DFT results

Ba3Sr3S2Se4 (C2, #5) was studied in DFT-LDA, where its energy of mixing from Ba3SSe2 and Sr3SSe2 in the Immm structure equals 14.70 meV/atom.